OH-terminated α-cristobalite SiO2(101), 4.9 single SiOH/nm², reaction O-Hf(MeCp)2(OMe)* + H2O → O-Hf(MeCp)2(OH)* + MeOH (co-reactant's ligand exchange; following O-H* + Hf(MeCp)2Me(OMe) → O-Hf(MeCp)2(OMe)* + CH4; the grafted Hf is bonded to one O of the surface), surface cell area 1.63 nm²; ωB97M-V//r²SCAN+rVV10 (remark: not checked against measurements); adsorption energy before reaction (negative if bound) -0.68 eV; energy of reaction between isolated reactants and isolated products 0.11 eV; reaction energy ΔE, separated reactants → separated products, at the most favorable site found -0.03 eV; reaction energy ΔE, separated reactants → adsorbed products (before desorption) -0.09 eV; E_des of the gaseous product 0.19 eV
Si(111) with a single hydrogen atom chemisorbed on each first-layer silicon atom, etch step (*Si)GeH(OH)2 + HCl(g) → *SiH + GeHCl(OH)2(g) (HCl breaking the last Ge-Si back bond), 1.15 nm² supercell; r²SCAN+rVV10 (remark: not checked against measurements); reactant adsorption energy (negative if bound) -0.41 eV; E(separated products) − E(separated reactants) -0.31 eV; energy of the adsorbed products relative to the separated reactants -0.53 eV; desorption energy of the gas-phase product 0.22 eV